According to hybrid DFT (HSE06), H$_{\mathrm{i}}$ in tetragonal BeCd$_3$Te$_4$ (I$\bar{4}$2m, No. 121) has a (+/−) charge transition level above the VBM of 0.96 eV and a (+/−) charge transition level below the CBM of 1.10 eV.

According to r2SCAN with HSE06 band edges, Mo$_{\mathrm{Ga}}$ in zinc-blende gallium(III) arsenide (F$\bar{4}$3m, No. 216) has a (+/0) charge transition level above the VBM of 0.86 eV, a (+/0) charge transition level below the CBM of 0.49 eV, a (0/−) charge transition level above the VBM of 1.11 eV and a (0/−) charge transition level below the CBM of 0.24 eV. In the lab, GaAs (F-43m) shows a defect level below the conduction band of 0.806 eV (for Mo, acceptor, substitutional, Ga site uncertain, luminescence).

At the r2SCAN with HSE06 band edges level, Al$_{\mathrm{C}}$ in trigonal PtCs$_2$C$_2$ (P$\bar{3}$m1, No. 164) shows a (+/0) charge transition level above the VBM of 0.28 eV, a (+/0) charge transition level below the CBM of 1.65 eV, a (0/−) charge transition level above the VBM of 1.33 eV and a (0/−) charge transition level below the CBM of 0.60 eV.

At the r2SCAN with HSE06 band edges level, V$_{\mathrm{Ca}}$ in orthorhombic ZnCaO$_2$ (Pna2$_1$, No. 33) shows a (−/2−) charge transition level above the VBM of 1.75 eV and a (−/2−) charge transition level below the CBM of 2.09 eV.

At the DD-RSH-CAM level, H$_{\mathrm{i}}$ in orthorhombic CuP$_2$Se (Pbca, No. 61) shows a (+/−) charge transition level above the VBM of 0.76 eV and a (+/−) charge transition level below the CBM of 0.75 eV.

At the hybrid DFT (HSE06) level, Nd$_{\mathrm{Sr}}$ in orthorhombic AlSr$_3$As$_3$ (Cmce, No. 64) (site 16g at 0.18 0.19 0.87) (remark: further charges may be stable; 4f levels left out) shows a (+/0) charge transition level above the VBM of 1.51 eV and a (+/0) charge transition level below the CBM of 0.08 eV.

According to r2SCAN with HSE06 band edges, Cu$_{\mathrm{Sc}}$ in trigonal GaScCu$_2$O$_4$ (P$\bar{3}$m1, No. 164) (remark: further charges may be stable) has a (−/2−) charge transition level above the VBM of 2.40 eV and a (−/2−) charge transition level below the CBM of 0.12 eV.

At the hybrid DFT (HSE06) level, a substitutional vanadium impurity at the Nb site in orthorhombic NbCuS$_3$ (Pnma, No. 62) shows a (0/−) charge transition level above the VBM of 0.33 eV and a (0/−) charge transition level below the CBM of 0.68 eV.

At the r2SCAN with HSE06 band edges level, an aluminum-on-germanium substitution in ordered HgGeAs0.5P1.5 (C2, monoclinic) shows a (0/−) charge transition level above the VBM of 0.01 eV and a (0/−) charge transition level below the CBM of 0.48 eV.

According to DD-RSH-CAM, F vacancy in Ba3Sc(CO3)F7 (Cmcm) (site 16h at 0.12 0.24 0.5) has a (+/0) charge transition level above the VBM of 8.05 eV, a (+/0) charge transition level below the CBM of 2.39 eV, a (0/−) charge transition level above the VBM of 8.73 eV and a (0/−) charge transition level below the CBM of 1.71 eV.

According to r2SCAN with HSE06 band edges, Li on Cd's site in MgCdO2 (R3m) (remark: further charges may be stable) has a (0/−) charge transition level above the VBM of 0.98 eV and a (0/−) charge transition level below the CBM of 1.19 eV.

At the hybrid DFT (HSE06) level, P$_{\mathrm{Al}}$ in cubic ordered Ga$_{0.25}$Al$_{0.75}$P (P$\bar{4}$3m, No. 215) shows a (2+/+) charge transition level above the VBM of 1.36 eV, a (2+/+) charge transition level below the CBM of 0.96 eV, a (+/0) charge transition level above the VBM of 1.51 eV and a (+/0) charge transition level below the CBM of 0.80 eV.

According to r2SCAN with HSE06 band edges, Te$_{\mathrm{F}}$ in tetragonal CuSrTeF (P4/nmm, No. 129) has a (0/−) charge transition level above the VBM of 0.20 eV and a (0/−) charge transition level below the CBM of 2.34 eV.

According to r2SCAN+rVV10 with HSE06 band edges, Cl on S's site in Ba3Sb2S7 (C2/c) (site 8f at 0.25 0.1 0.63) (remark: further charges may be stable) has a (+/−) charge transition level above the VBM of 1.11 eV and a (+/−) charge transition level below the CBM of 1.68 eV.

According to hybrid DFT (HSE06), B$_{\mathrm{Si}}$ in monoclinic Al$_2$Si$_2$O$_7$ (C2/c, No. 15) (remark: further charges may be stable) has a (0/−) charge transition level above the VBM of 1.72 eV and a (0/−) charge transition level below the CBM of 5.46 eV.

At the hybrid DFT (HSE06) level, the V$_{\mathrm{Zn}}$–Si$_{\mathrm{Ga}}$ pair in monoclinic InGaZnO$_4$ (IGZO) (P2/m, No. 10) (an ordered alloy) (remark: the host may rearrange around Si_Ga–v_Zn(+2); a lower state of Si_Ga–v_Zn(+2) may be missing) shows a (2+/−) charge transition level above the VBM of 0.94 eV and a (2+/−) charge transition level below the CBM of 2.05 eV.

According to hybrid DFT (HSE06), O$_{\mathrm{As}}$ in orthorhombic RbGe$_3$As$_3$ (Pnma, No. 62) (site 4c at 0.12 0.25 0.42) (remark: further charges may be stable) has a (+/−) charge transition level above the VBM of 0.69 eV and a (+/−) charge transition level below the CBM of 0.53 eV.

According to r2SCAN+rVV10 with HSE06 band edges, V$_{\mathrm{P}}$ in monoclinic ordered ZnSnAs$_{1.5}$P$_{0.5}$ (C2, No. 5) (remark: further charges may be stable) has a (0/−) charge transition level above the VBM of 0.57 eV and a (0/−) charge transition level below the CBM of 0.40 eV.

According to r2SCAN with HSE06 band edges, Ni$_{\mathrm{i}}$ in sapphire (aluminum oxide) has a (4+/3+) charge transition level above the VBM of 0.49 eV, a (4+/3+) charge transition level below the CBM of 7.61 eV, a (3+/2+) charge transition level above the VBM of 0.99 eV, a (3+/2+) charge transition level below the CBM of 7.10 eV, a (2+/+) charge transition level above the VBM of 4.65 eV and a (2+/+) charge transition level below the CBM of 3.44 eV.

According to r2SCAN with HSE06 band edges, Al$_{\mathrm{Mg}}$ in antifluorite magnesium germanide has a (+/0) charge transition level above the VBM of 0.50 eV and a (+/0) charge transition level below the CBM of 0.01 eV.

According to PBE0, the H$_{\mathrm{i}}$–Zn$_{\mathrm{Al}}$ pair in wurtzite aluminum nitride (P6$_3$mc, No. 186) has a (+/0) charge transition level above the VBM of 0.45 eV and a (0/2−) charge transition level above the VBM of 4.46 eV.

At the hybrid DFT (HSE06) level, V$_{\mathrm{P}}$ in orthorhombic MgSiP$_2$ (magnesium silicon phosphide) (Pna2$_1$, No. 33) (site 4a at 0.1 0.15 0.4) (remark: further charges may be stable) shows a (0/−) charge transition level above the VBM of 1.50 eV and a (0/−) charge transition level below the CBM of 1.05 eV.

At the hybrid DFT (HSE06) level, Al$_{\mathrm{C}}$ in trigonal SiC (silicon carbide) (P3m1, No. 156) (site 1c at 2/3 1/3 0.95) (remark: further charges may be stable) shows a (0/−) charge transition level above the VBM of 1.87 eV and a (0/−) charge transition level below the CBM of 0.77 eV. In experiments on SiC (4H, P63mc), the defect level above the valence band is 0.198 eV (for Al, 298 K, acceptor, hexagonal site). In experiments on SiC (6H, P63mc), the defect level above the valence band is 0.28 eV (for Al, acceptor, one of three split levels, electroluminescence).

According to r2SCAN+rVV10 with HSE06 band edges, Cl$_{\mathrm{S}}$ in rhombohedral DyKS$_2$ (R$\bar{3}$m, No. 166) (remark: 4f levels left out) has a (+/0) charge transition level above the VBM of 3.15 eV and a (+/0) charge transition level below the CBM of 0.06 eV.

At the r2SCAN with HSE06 band edges level, Mg$_{\mathrm{In}}$ in delafossite silver indium oxide (R$\bar{3}$m, No. 166) shows a (0/−) charge transition level above the VBM of 0.12 eV and a (0/−) charge transition level below the CBM of 1.50 eV.

At the hybrid DFT (HSE06) level, O$_{\mathrm{N}}$ in orthorhombic Rb$_2$Pt(CN)$_4$ (rubidium tetracyanoplatinate(II)) (Imma, No. 74) (site 8i at 0.22 0.25 0.97) shows a (+/0) charge transition level above the VBM of 2.65 eV and a (+/0) charge transition level below the CBM of 0.84 eV.

According to r2SCAN with HSE06 band edges, interstitial H in Lu2Ge2O7 (P-1) has a (+/−) charge transition level above the VBM of 3.64 eV and a (+/−) charge transition level below the CBM of 1.66 eV.

At the r2SCAN with HSE06 band edges level, N$_{\mathrm{Se}}$ in trigonal La$_2$O$_2$Se (lanthanum oxyselenide) (P$\bar{3}$m1, No. 164) shows a (+/0) charge transition level above the VBM of 0.71 eV, a (+/0) charge transition level below the CBM of 2.67 eV, a (0/−) charge transition level above the VBM of 1.05 eV and a (0/−) charge transition level below the CBM of 2.33 eV.

At the DFT (r2SCAN) level, F on O's site next to a vacancy of Hf in monoclinic HfO2 (P21/c) (remark: the host may rearrange around F_O–v_Hf(+1); the host may rearrange around F_O–v_Hf(0)) shows a (+/0) charge transition level above the VBM of 0.43 eV.

According to hybrid DFT (HSE06), V$_{\mathrm{O}}$ in rhombohedral YLa$_3$O$_6$ (R$\bar{3}$, No. 148) (site 18f at 0.03 0.21 0.41) (remark: further charges may be stable) has a (2+/+) charge transition level above the VBM of 3.00 eV, a (2+/+) charge transition level below the CBM of 2.39 eV, a (+/0) charge transition level above the VBM of 4.16 eV and a (+/0) charge transition level below the CBM of 1.22 eV.

According to hybrid DFT (HSE06), N on Te's site in ZnIn2TeSe3 (P1) (remark: further charges may be stable) has a (0/−) charge transition level above the VBM of 0.59 eV and a (0/−) charge transition level below the CBM of 1.07 eV.

According to hybrid DFT (HSE06), O vacancy in BaSn2O3 (C2/c) (site 4e at 0 0.63 0.25) (remark: further charges may be stable) has a (2+/+) charge transition level above the VBM of 0.28 eV, a (2+/+) charge transition level below the CBM of 1.44 eV, a (+/0) charge transition level above the VBM of 0.59 eV and a (+/0) charge transition level below the CBM of 1.14 eV.